AlPSe4 in C2/c | r²SCAN+rVV10 | average volume per atom: 28.0 Å³/atom
Ra2PmSbO6 in Fm-3m | DFT (r2SCAN) | average volume per atom: 16.1 Å³/atom
Ti8V2Fe in C2/m | DFT (r2SCAN) | average volume per atom: 16.4 Å³/atom
CrFeCo14 in P4/mmm | DFT (r2SCAN) | average volume per atom: 11.0 Å³/atom
ordered TiI0.5Cl1.5 in Pmn21 | r²SCAN+U+rVV10 | average volume per atom: 26.7 Å³/atom
RbNa2MnI6 in P1 | r²SCAN+U+rVV10 | average volume per atom: 38.9 Å³/atom
HfTaAl6 in P4/mmm | DFT (r2SCAN) | average volume per atom: 16.3 Å³/atom
Y4InSnC2 in P-6m2 | DFT (r2SCAN) | average volume per atom: 22.8 Å³/atom